Calculated properties

alpha-quartz SiO2 in P3221, As on Si's site next to C on O's site, net spin 0 μB at charge -1 and 1 μB at charge -2, in a metastable form at charge -1 by DD-r2SCAN (remark: it has rearranged away from the named sites; one charge is never the lowest (negative U); the pair isn't bound at some charges; such values missed their lab check) → structural relaxation energy of the q = -1 state from the atomic positions of the q = -2 state 2.61 eV, SHR in charge state -1, from the geometry of charge state -2 87, effective harmonic phonon energy of the q = -1 potential energy curve in the -1/-2 configuration coordinate diagram 27 meV, effective harmonic phonon energy of the q = -2 potential energy curve in the -1/-2 configuration coordinate diagram 31 meV, free-to-bound emission linewidth at 0 K (hole capture in charge state -2) 0.66 eV
Si(111):H, band of the bend of GeH bonded to three Si (4 modes per cell) at the reacting site before the step H* + H* → H2(g) (at two neighbouring top atoms (Ge-H and Ge-H)), 1.2 nm² per periodic cell by r2SCAN+rVV10 → intensity-weighted average harmonic wavenumber 572 cm^-1, harmonic wavenumber ν̃ of the deuterated analogue (D instead of H) 409 cm^-1
slab model of the orthorhombic Pca21 Hf0.5Zr0.5O2 (100) surface (free-standing, 6 cation layers), polar axis c, Hf and Zr in alternate planes, 1×2 cell, bare, doped with 1 La for Hf and 1 F for O per 51 Å² cell, dopants in the middle layers by r2SCAN on r2SCAN+rVV10 geometries (remark: not checked against measurements) → La solution energy with hexagonal La2O3 and HF as sources and monoclinic HfO2 and H2O as sinks -0.225 eV per La
bare α-Al2O3(0001), Co atom (in C11H10Co2O5; bonded to 4 C and Co, and to O of the surface) of the adsorbed product of the step CCTBA → CO* + C11H10Co2O5* (CCTBA dissociates at its Co-C bond), coverage 0.73 per nm² by HSE06 ΔSCF on r2SCAN+rVV10 geometries (remark: not checked against measurements; the product may have lower forms; less sure for a transition metal in a compound) → core-level Co 2p3/2 binding-energy shift (relative to Co bonded to 5 C and Co in gaseous CCTBA) -1.10 eV
protonolysis reaction In(CH3)3 + (CH3)2NNH2 → In(CH3N(CH3)NH)(CH3)2 + CH4 in the gas phase by transition-state theory with Eckart tunneling on PW6B95-D3(BJ)//ωB97X-D3(BJ) (remark: the same calculation in ωB97M-V missed its lab check on rates) → log10 rate constant (cm3 molecule-1 s-1, 100 °C, high-P limit) -24.1, log10 rate constant (cm3 molecule-1 s-1, 200 °C, high-P limit) -22.5, log10 rate constant (cm3 molecule-1 s-1, 300 °C, high-P limit) -21.3, log10 rate constant (cm3 molecule-1 s-1, 400 °C, high-P limit) -20.4
reactant adduct in the vapor-phase protolysis step Nb(CH3O)5 + HCOOH → Nb(CH3O)4(HCOO) + CH3OH, total electron spin 0 by ωB97X-D3(BJ) → entropy with respect to the infinitely separated reactants (298 K, 1 bar) -163.0 J/(mol K), overall charge on the first reactant's atoms by Hirshfeld (stockholder) partitioning 0.11 e
an extra Mo atom in amorphous SiOₓ with x = 1.75, mean over cells' lowest sites by HSE06 on r2SCAN geometries (remark: not checked against measurements; the glass is a bond-switching model) → transition level ε(+/2+) measured from the VBM 1.37 eV, transition level ε(0/+) measured from the VBM 2.73 eV
amorphous Ga2O3, O atom (bonded to 3 Ga at 1.87 to 1.93 Å), no defects, quench #7 by DFT (r2SCAN) (remark: such values missed their lab check; a learned potential made the glass) → NQCC C_Q for ¹⁷O 5.09 MHz, EFG asymmetry parameter η 0.31